DFT results

formula & space group & functional & E_form [eV atom⁻¹] \\
\hline
orthorhombic ordered In₀.₆Al₀.₄P₀.₆As₀.₄ & Imm2 & MACE-MPA-0 (machine-learned potential) & -0.36 \\